First-principles data

[mTASK] cubic Mg3ZnO4 in No. 221, under uniaxial strain of -3% in the [111] direction: calculated band-gap energy = 4.10 eV
[HSE06+BSE] β-NaFeO2-type ZnGeN2, +1.5% biaxial strain parallel to (001): n_BSE(589 nm) = 2.483; vs measured: ZnGeN2 (Pna21): refractive index = 2.34 (film, at 632.8 nm, in the basal plane, TM guided mode, assumed to be n_y)
[PBEsol+SOC] cubic LuSeCl in No. 216: reciprocal of the direction-averaged inverse hole effective mass = 0.595 mₑ
[DFT (LDA)] monoclinic Ga3In2P4Sb in No. 8: average electron effective mass = 0.05 mₑ
[TM] cubic LuPdCuSn in No. 216: cell volume per atom = 17.5 Å^3/atom
[SevenNet-0 (machine-learned potential)] cubic IrAu3 in No. 221: Voigt–Reuss–Hill shear modulus = 24.14 GPa, Young's modulus E in the Hill approximation = 69.02 GPa, elastic stiffness constant C11 = 178.4 GPa, elastic stiffness constant C12 = 156.5 GPa, elastic stiffness constant C44 = 40.68 GPa, Poisson's ratio (Voigt–Reuss–Hill average) = 0.430
[hybrid DFT (HSE06)] KRb3Cl4F4 in Amm2, +3.6% shear strain between [001] and [100] (remark: without LO-TO splitting): highest phonon wavenumber at q = 0 (without LO–TO splitting) = 484 cm-1
[DFT (PBEsol)] Sn5SSe2Te2 in I4mm: cell volume per atom = 28.0 Å^3/atom
[HISS] MnZnGe in P4/nmm (remark: not the ground state): DOS within ~0.2 eV of EF = 0.254 states/eV per atom, spin polarization P close to the Fermi level = -5.40 %, maximum site-projected spin moment = 4.290 μB
[hybrid DFT (HSE06)] orthorhombic RbKAuBi in No. 40: frequency of the lowest Γ-point optical mode (negative values denote imaginary frequencies) = 30.15 cm-1
[PBEsol+DMFT] tetragonal Co3InAl2 in No. 123: calculated band-gap energy = 0.00 eV
[DFT (PBEsol)] monoclinic BaAg2TiF8 in No. 10: frequency of the lowest Γ-point optical mode (negative values denote imaginary frequencies) = 38.91 cm-1, average high-frequency dielectric constant = 3.014, static refractive index n(0) averaged over directions = 1.736
[PET-OMat-S (machine-learned potential)] rhombohedral Rb3AuC4N4 in No. 161: Voigt–Reuss–Hill shear modulus = 3.88 GPa, Young's modulus E in the Hill approximation = 10.82 GPa, elastic stiffness constant C11 = 24.65 GPa, elastic stiffness constant C12 = 18.71 GPa, elastic stiffness constant C13 = 11.82 GPa, elastic stiffness constant C33 = 21.48 GPa
[DFT (PBEsol)] NbNiCu2 in Pmmn: ΔEf = -0.06 eV/atom
[DFT (r2SCAN)] MnTe in Cmc21, +2.4% biaxial strain in the (100) plane, other dimensions held: magnetic moment per atom = 0.00 μB/atom
[PET-MAD-S 1.6 (machine-learned potential)] trigonal Zn4Se3Te in No. 156 (remark: without LO-TO splitting): highest phonon wavenumber at q = 0 (without LO–TO splitting) = 235 cm-1